Simulation summary

## wet-etch step in which H₃PO₄ in water breaks the Sc-O bond of the Sc₂O₃ cluster model ScF₂(H₂O)-OSc(OH)₂(H₂O), 3 additional explicit waters, etchant concentration 1 mol/L, via initial coordination of the entering group to the metal
B3LYP-D4/C-PCM results
remark: this method missed its lab check; the metal has fewer neighbors than in many solids, so may react far more easily than its film; the metal may hold too few waters; ωB97M-V's barriers on metals are below measured ones; forms with a further bridge, which can be much lower, were left out
Gibbs energy rise at 25 °C (between the two points that set ωB97M-V's barrier): 37.6 kJ/mol

## oxidative reaction of H₂SO₅ with the Si–H bond of Si(GeH₃)₃–H (a molecular model of SiGe) in aqueous medium, 1 mol dm⁻³ preassociated etchant, 3 further water molecules treated explicitly, oxidation in one elementary step
B3LYP-D4/C-PCM results
remark: this method missed its lab check; B3LYP-D4 and ωB97M-V disagree, so the saddle may be misplaced
Gibbs energy rise at 25 °C (between the two points that set ωB97M-V's barrier): 98.9 kJ/mol

## Si(OH)₃-NH₂ + HF reaction in water (Si–N bond breaking, silicon nitride cluster model), 1 M etchant, 2 more waters treated explicitly, associative channel
B3LYP-D4/C-PCM results
remark: this method missed its lab check; ωB97M-V's Si-N barriers are far below those from measured etch rates
Gibbs energy rise at 25 °C (between the two points that set ωB97M-V's barrier): 19.9 kJ/mol

## aqueous cleavage of the Si-Si bond of Si(OH)-Si at a corner of a ten-atom cage cut from silicon and capped with H, as on a (111) face (a cluster model of silicon) by water (helped by H3PO4), 1 M etchant, 3 more waters treated explicitly, associative channel
B3LYP-D4/C-PCM results
remark: this method missed its lab check
Gibbs energy rise at 25 °C (between the two points that set ωB97M-V's barrier): 110.4 kJ/mol

## Si-H scission by HF (aq., Si(SiH₃)₃-H cluster for Si), +1 explicit H2O, [etchant] = 1 M, direct attack, no adduct formed
B3LYP-D4/C-PCM results
remark: this method missed its lab check
Gibbs energy rise at 25 °C (between the two points that set ωB97M-V's barrier): 171.8 kJ/mol

## wet-etch step in which H₃PO₄ in water breaks the In-O bond of the In₂O₃ cluster model In(OH)F(H₂O)-OIn(OH)₂(H₂O), 3 additional explicit waters, etchant concentration 1 mol/L, via initial coordination of the entering group to the metal
B3LYP-D4/C-PCM results
remark: this method missed its lab check; the metal has fewer neighbors than in many solids, so may react far more easily than its film; the metal may hold too few waters; ωB97M-V's barriers on metals are below measured ones; forms with a further bridge, which can be much lower, were left out
Gibbs energy rise at 25 °C (between the two points that set ωB97M-V's barrier): 43.4 kJ/mol

## wet-etch step in which aqueous F⁻ breaks the Ge-O bond of Ge(OH)₃-OSiH₃ (cluster model for SiGe oxide), no added explicit waters, c(etchant) = 1 mol dm⁻³, via an associative pathway
B3LYP-D4/C-PCM results
remark: this method missed its lab check; with so few waters the barrier may be far off
Gibbs energy rise at 25 °C (between the two points that set ωB97M-V's barrier): 66.8 kJ/mol

## HF-induced splitting of SiF₃-NHCH₃ (SiCN model cluster) at its Si–N bond with H₃O⁺ as co-reactant under aqueous conditions, extra explicit H2O: 3, etchant: 1 mol/L, preassociated, mechanism: associative
B3LYP-D4/C-PCM results
remark: this method missed its lab check; ωB97M-V's Si-N barriers are far below those from measured etch rates
Gibbs energy rise at 25 °C (between the two points that set ωB97M-V's barrier): 79.2 kJ/mol

## aqueous-phase Si-C oxidation of SiF₃-CH₂SiH₃ (cluster model of either SiC or SiCO) by H₂O₂ with F⁻ ion, microsolvated by 3 additional waters, 1 M etchant with its components preassociated, oxidation via a stepwise route
B3LYP-D4/C-PCM results
remark: this method missed its lab check
Gibbs energy rise at 25 °C (between the two points that set ωB97M-V's barrier): 101.5 kJ/mol

## reaction of NH₂OH, via its O atom, with the In₂O₃ cluster model In(OH)₂(H₂O)-OIn(OH)₂(H₂O) that breaks the In–O bond in aqueous solution, 3 additional explicit waters, etchant concentration 1 mol/L, via initial coordination of the entering group to the metal
B3LYP-D4/C-PCM results
remark: this method missed its lab check; the metal has fewer neighbors than in many solids, so may react far more easily than its film; the metal may hold too few waters; ωB97M-V's barriers on metals are below measured ones; forms with a further bridge, which can be much lower, were left out
Gibbs energy rise at 25 °C (between the two points that set ωB97M-V's barrier): 56.9 kJ/mol

## Si-O cleavage by aqueous acetic acid in a Si(OSiH₃)₂F-OSiH₃ cluster representing SiO₂, 1 M etchant, 3 more waters treated explicitly, associative channel
B3LYP-D4/C-PCM results
remark: this method missed its lab check
Gibbs energy rise at 25 °C (between the two points that set ωB97M-V's barrier): 86.6 kJ/mol

## the aqueous cleavage of the Ge-Si bond of Ge(OH)-Si at a corner of a ten-atom cage cut from silicon and capped with H, as on a (111) face, with Si elsewhere (a cluster model of SiGe) by OH⁻, 3 further explicit waters, etchant at 1 mol/L, associative path
B3LYP-D4/C-PCM results
remark: this method missed its lab check; ωB97M-V's barriers for Ge and SiGe are far above those from measured etch rates
Gibbs energy rise at 25 °C (between the two points that set ωB97M-V's barrier): 99.0 kJ/mol